Simulation summary

DFT-PBEsol gives rhombohedral AgFeMn2O6 in R3, rhombohedral (remark: doubtful: the gap is so narrow that the bands may be inverted) an average electron effective mass of 3.69 mₑ.